Simulation summary

When RuIr intermetallic in No. 123 is calculated with SCAN, the V/N is 13.5 Å³/atom.
We ran r2SCAN+D3(BJ) on Zn2SiGeSe6 in No. 146 and found that its V/N is 21.8 Å³/atom.
When BaSbAsO6 in No. 149 (external pressure of 4 GPa) is calculated with TM, the V/N is 14.2 Å³/atom.
When SrHSCl in No. 186 is calculated with HSE, the V/N is 29.2 Å³/atom.